DFT results

Task: estimate the r²SCAN result for Cs2KHSe2O8 [C2/m] (remark: doubtful: the cell and its end members may not have kept one structure).
Answer: energy of mixing ΔE_mix (reference states: Cs3HSe2O8 and K3HSe2O8, both in space group C2/m) 4.048 meV per atom